Calculated properties

Q: What does optPBE-vdW give for a (001) slab of tetragonal hafnium titanium vanadium nitride (HfTi2V2N5) (space group #139) (thickness t = 10.6 Å) (remark: doubtful: it includes the strain energy of another functional's geometry)?
A: The surface energy is 1.30 J/m².